Within LAK on r2SCAN+rVV10 geometries, Mo-site-doped 2H-MoTe2 (P63/mmc) with an atomic ratio Ta/(Mo + Ta) of 3.12% (4.1×10²⁰ cm⁻³) (bulk layered crystal, periodic array of neutral dopants, at the undoped r2SCAN+rVV10 lattice, no spin-orbit coupling) (remark: the same calculation in HSE06 missed its lab check) is found to have a theoretical dopant-induced band-gap change ΔEg between host-derived band edges of -0.019 eV. Within TASK on r2SCAN geometries, InGaZnO4 (R3m) with Tl on 25% of the Ga sites (3.1×10²¹ cm⁻³) (crystal with Ga and Zn in separate layers, periodic array of neutral dopants, at the undoped r2SCAN lattice, no spin-orbit coupling) (remark: the same calculation in HSE06 missed its lab check) is found to have a theoretical dopant-induced band-gap change ΔEg between host-derived band edges of -0.550 eV. Ge (Fd-3m) with Bi on 1.85% of the Ge sites (8.1×10²⁰ cm⁻³) (periodic array of neutral dopants, at the undoped r2SCAN lattice, no spin-orbit coupling, conduction band edge taken at L) was studied in HSE06 on r2SCAN geometries (remark: this method missed its lab check; the band edge that is followed isn't the host's outermost in this method), where its theoretical dopant-induced band-gap change ΔEg between host-derived band edges equals -0.073 eV. Within HSE06 on r2SCAN geometries, β-phase Ga2O3 (C2/m) at a doping level of 3.2×10²¹ cm⁻³ (Lu substituting for 8.33% of the Ga atoms) (periodic array of neutral dopants, site beside 6 O, at the undoped r2SCAN lattice, no spin-orbit coupling) (remark: this method missed its lab check) is found to have a theoretical dopant-induced band-gap change ΔEg between host-derived band edges of 0.294 eV. Within LAK on r2SCAN geometries, Ia-3 In2O3 with 4.8×10²⁰ Sn atoms/cm³ occupying 1.56% of the In positions (periodic array of neutral dopants, site beside 6 O, at the undoped r2SCAN lattice, site symmetry -3, no spin-orbit coupling) (remark: the same calculation in HSE06 missed its lab check; another form is close in energy, and other methods may prefer it) is found to have a theoretical dopant-induced band-gap change ΔEg between host-derived band edges of -0.028 eV. 0.463 at.% B-substituted Ge (Fd-3m, impurity density 2.0×10²⁰ cm⁻³) (periodic array of neutral dopants, at the undoped r2SCAN lattice, no spin-orbit coupling, conduction band edge taken at L) was studied in DFT-r2SCAN (remark: the same calculation in HSE06 missed its lab check; the band edge that is followed isn't the host's outermost in this method), where its theoretical dopant-induced band-gap change ΔEg between host-derived band edges equals -0.009 eV. Within DFT-r2SCAN, InAs (F-43m) with Ga on 6.25% of the In sites (1.1×10²¹ cm⁻³) (periodic array of neutral dopants, at the undoped r2SCAN+rVV10 lattice, no spin-orbit coupling) (remark: the same calculation in HSE06 missed its lab check) is found to have a theoretical dopant-induced band-gap change ΔEg between host-derived band edges of -0.048 eV. hydrogen-doped SnO2 (P42/mnm) with [H_O] = 5.7×10²⁰ cm⁻³ (1.04% of that sublattice) (periodic array of neutral dopants, at the undoped r2SCAN lattice, no spin-orbit coupling) was studied in DFT-r2SCAN (remark: the same calculation in HSE06 missed its lab check), where its theoretical dopant-induced band-gap change ΔEg between host-derived band edges equals 0.126 eV. R3m-phase InGaZnO4 doped on the O site at H/(H + O) = 2.78 at.% (1.4×10²¹ H atoms/cm³) (crystal with Ga and Zn in separate layers, periodic array of neutral dopants, site beside 1 Ga and 3 Zn, at the undoped r2SCAN lattice, site symmetry m, no spin-orbit coupling) was studied in TASK on r2SCAN geometries (remark: the same calculation in HSE06 missed its lab check), where its theoretical dopant-induced band-gap change ΔEg between host-derived band edges equals 0.231 eV. SiGe (space group F-43m) doped with 3.7×10²⁰ cm⁻³ In occupying 1.56% of the Si sublattice (ordered alloy, periodic array of neutral dopants, at the undoped r2SCAN lattice, no spin-orbit coupling) was studied in DFT-r2SCAN (remark: the same calculation in HSE06 missed its lab check), where its theoretical dopant-induced band-gap change ΔEg between host-derived band edges equals -0.085 eV. Within TASK on r2SCAN geometries, InAs (space group F-43m) doped with 5.6×10²⁰ cm⁻³ Tl occupying 3.12% of the In sublattice (periodic array of neutral dopants, at the undoped r2SCAN+rVV10 lattice, no spin-orbit coupling) (remark: the same calculation in HSE06 missed its lab check) is found to have a theoretical dopant-induced band-gap change ΔEg between host-derived band edges of -0.074 eV. Within DFT-r2SCAN, heavily aluminum-doped SiGe (F-43m, 1.5×10²¹ dopant atoms/cm³ on 6.25% of the silicon sites) (ordered alloy, periodic array of neutral dopants, at the undoped r2SCAN lattice, no spin-orbit coupling) (remark: the same calculation in HSE06 missed its lab check) is found to have a theoretical dopant-induced band-gap change ΔEg between host-derived band edges of -0.067 eV. SiGe (F-43m) with Bi on 6.25% of the Si sites (1.5×10²¹ cm⁻³) (ordered alloy, periodic array of neutral dopants, at the undoped r2SCAN lattice, no spin-orbit coupling) was studied in TASK on r2SCAN geometries (remark: the same calculation in HSE06 missed its lab check), where its theoretical dopant-induced band-gap change ΔEg between host-derived band edges equals -0.140 eV. boron-doped Si3Ge (P-4m2) with [B_Si] = 1.5×10²¹ cm⁻³ (4.17% of that sublattice) (ordered alloy, periodic array of neutral dopants, site beside 4 Si, at the undoped r2SCAN lattice, site symmetry -42m, no spin-orbit coupling) was studied in TASK on r2SCAN geometries (remark: the same calculation in HSE06 missed its lab check; another form is close in energy, and other methods may prefer it), where its theoretical dopant-induced band-gap change ΔEg between host-derived band edges equals -0.109 eV. Within LAK on r2SCAN geometries, heavily tin-doped InAs (F-43m, 1.1×10²¹ dopant atoms/cm³ on 6.25% of the indium sites) (periodic array of neutral dopants, at the undoped r2SCAN+rVV10 lattice, no spin-orbit coupling) (remark: the same calculation in HSE06 missed its lab check) is found to have a theoretical dopant-induced band-gap change ΔEg between host-derived band edges of -0.103 eV. In2O3 (space group Ia-3) with 6.25% of the In atoms replaced by Sc (1.9×10²¹ cm⁻³) (periodic array of neutral dopants, site beside 6 O, at the undoped r2SCAN lattice, site symmetry 2, no spin-orbit coupling) was studied in DFT-r2SCAN (remark: the same calculation in HSE06 missed its lab check; another form is close in energy, and other methods may prefer it), where its theoretical dopant-induced band-gap change ΔEg between host-derived band edges equals 0.196 eV.